| formula | symmetry | system | method | remark | result |
|---|---|---|---|---|---|
| tetragonal Pt₄Mo | I4/mmm | Ag_Pt defect (next to 12 Pt), with 5% silver | HISS | - | DOS near E_F (about ±0.4 eV) 0.609 states/eV per atom |
| cubic CoLiCs₂C₆N₆ | Fm-3m | - | TM | - | calculated largest energy gap near the Fermi level 4.445 eV; calculated electronic gap between occupied and empty levels 4.445 eV |
| cubic IrMo₃ | Pm-3n | Ce_Mo defect, substitution level 1/24 | mBEEF | doubtful: it includes the strain energy of another functional's geometry | substitutional energy 1.13 eV |
| CuAl2AsSe2 | I-4m2 | - | GGA-PBEsol | without LO-TO splitting | highest-frequency Γ mode without LO–TO splitting 396 cm⁻¹ |
| monoclinic GdP₅ | P2₁/m | (001) slab, 10.4 Å thin film | HSE | - | largest on-site spin moment 6.970 μ_B |
| tetragonal Fe₄RuZr₅ | P4/mmm | - | MACE-MPA-0 (machine-learned potential) | - | bulk modulus 139 GPa |
| RuRh | P-3m1 | - | r2SCAN+SOC | doubtful: it includes the strain energy of another functional's geometry | heat of formation -0.01 eV per atom |
| CaLa2RhS4O2 | P-1 | - | GGA-PBEsol | - | atomic volume 19.1 Å3/atom |
| hexagonal CuLa₃SiS₇ | P6₃ | Bi_Si defect, substitution level 1/4 | GGA-PBEsol | - | net spin magnetisation per cell 0.992 μ_B; largest on-site spin moment 0.165 μ_B |
| orthorhombic Cu₂SiTe₃ | Fdd2 | - | PET-OMat-S+D3(BJ) (machine-learned potential) | without LO-TO splitting | highest-frequency Γ mode without LO–TO splitting 364 cm⁻¹ |
| TiNb2Ru6Al3 | Immm | (001) surface, 12.9 Å film | r²SCAN | - | γ_surf 2.67 J/m² |
| FrCdCl3 | Pm-3m | Li substituting for Cd, 1 in 8 | r²SCAN | - | largest on-site spin moment 0.047 μ_B |
| WN | Pm-3m | (110) surface, 6.7 Å film | HSE | - | calculated energy gap 0.00 eV |
| orthorhombic NaHCN₂ | Pbcm | - | HSE | - | calculated largest energy gap near the Fermi level 5.572 eV; calculated electronic gap between occupied and empty levels 5.572 eV |
| trigonal Ti₅NbC₆ | P-3m1 | W_Ti defect (site 1 of 3), substitution level 1/20 | GGA-PBEsol | - | substitutional energy 1.02 eV |
| cubic AlNaFr₂Cl₆ | Fm-3m | (110) slab, 10.9 Å thin film | sX-LDA | - | calculated energy gap 4.46 eV |